| formula | theory | radiative lifetime [ns] |
|---|---|---|
| OV⁰ in strained 3C-SiC with ε = (+0.5%, +0.5%, 0%) | ΔSCF r2SCAN with transition dipole from the orbitals | 29.1 |